Calculated properties

compound & space group & system & theory & surface energy σ [J/m2] \\
\hline
NiFe5O8 & R-3m & (10-11) surface, ending in half a plane of Fe over Fe and 4 O & DFT (r2SCAN) & 1.6 \\
TiW & Pmmn & (001) surface, ending in 2 Ti over TiW & DFT (r2SCAN) & 2.4 \\
Ca3Al3NbSi2O14 & P321 & (10-10) surface, ending in O over Ca & DFT (r2SCAN) & 1.1 \\
As4Sc5Te(011) surface & #71 & top layer a half-occupied layer of Te, then Sc & DFT (r2SCAN) & 0.8 \\
tetragonal inverse spinel magnesium orthostannate(100) surface & - & top layer Mg (out of Mg2O2), then 2 O & DFT (r2SCAN) & 1.8 \\
Mn2O5Sr2(010) surface & #55 & top layer O, then Sr & r2SCAN+U & 1.1 \\
ilmenite-type zinc metatitanate(10-17) surface & #148 & top layer O, then Zn, O and Ti2O2 & DFT (r2SCAN) & 0.8 \\
Ga3LaPd2(0001) surface & #191 & top layer a half-occupied layer of Ga, then LaPd2 & DFT (r2SCAN) & 1.5 \\
chromium pentafluoride(100) surface & #57 & top layer F, then 2 F & r2SCAN+U+rVV10 & 0.1 \\
Ca6NbO8(111) surface & #225 & top layer a half-occupied layer of Ca, then O & DFT (r2SCAN) & 1.0 \\
CaAgAu2Ga2 & P-3m1 & (10-10) surface, ending in half a plane of CaAg over AuGa & DFT (r2SCAN) & 1.1 \\
Ho7I12Pt(10-10) surface & #148 & top layer I, then I, I, Ho, I, Ho, I, I, Ho and HoPt & r2SCAN+rVV10 & 0.3 \\
Ag2GeHgO4(010) surface & #42 & top layer a half-occupied layer of Ag, then O & DFT (r2SCAN) & 0.5 \\
CaSr4Te5(001) surface & #139 & top layer SrTe, then SrTe and CaTe & r2SCAN+rVV10 & 0.4 \\
scandium trialuminide(0001) surface & #166 & top layer ScAl3, then ScAl3 & DFT (r2SCAN) & 1.3 \\
P2PrRh2(101) surface & #129 & top layer a half-occupied layer of Pr, then RhP & DFT (r2SCAN) & 1.2 \\